Computed values

- CaPd2Ga [R-3m]: DFT (r2SCAN) reflectance (450 nm) 52 %, reflectance (550 nm) 48 %, reflectance (633 nm) 50 %, reflectance (650 nm) 54 %